Calculated properties

Formula, Space group, System, Method, Lattice parameter a [Å], Crystallographic density Dx [g/cm³], Nearest-neighbor distance averaged over all atoms [Å], d_min(B–first shell) [Å], Longest B bond length in the first coordination shell [Å], Dilatation ΔV/V [%]
AlBNSb, Pmm2, under an applied pressure of 4.5 GPa, PBE+D3(BJ), 2.816, 5.001, 1.761, 1.333, 1.506, -7.672